{"compound": "Ba₃SrAu₄", "space_group": "No. 229", "method": "r2SCAN", "CIELAB lightness L*": 70, "a* coordinate in CIELAB color space": -5, "yellowness (b*)": 27, "CIE 1976 a,b chroma": 28}
{"compound": "silica", "space_group": "No. 15", "method": "r2SCAN", "electron effective mass at 4° from [101̄] [m₀]": 0.54, "electron effective mass perpendicular to that direction [m₀]": 0.55}